With r2SCAN+rVV10, we obtain for Cs3Np3SnS8 [R-3m] a 5p-projected electron count per Cs site in the occupied bands of 6.0, a band center ε_5p − EF of occupied Cs states of -9.43 eV, a 6d-projected electron count per Np site in the occupied bands of 2.0, a 5f-projected electron count per Np site in the occupied bands of 4.1, a band center ε_5f − EF of occupied Np states of -0.93 eV and a 5s-projected electron count per Sn site in the occupied bands of 1.5. Calculations on GaZn₂Ru [P2₁/m] with r2SCAN yield a 4d-projected electron count per Ru site in the occupied bands of 7.8, a band center ε_4d − EF of occupied Ru states of -2.27 eV, a 3d-projected electron count per Zn site in the occupied bands of 10, a band center ε_3d − EF of occupied Zn states of -7.77 eV, a 4s-projected electron count per Ga site in the occupied bands of 1.2 and a band center ε_4s − EF of occupied Ga states of -7.40 eV.